DFT (LDA) predicts that LaMnBiO (space group P4/nmm) (at 4 GPa) has a total magnetic moment per atom of 0.00 μB per atom.

PET-MAD-S 1.6 (machine-learned potential) gives GaHfN2F (space group P-6m2) (remark: without LO-TO splitting) a highest Γ-point phonon frequency of 859 cm⁻¹.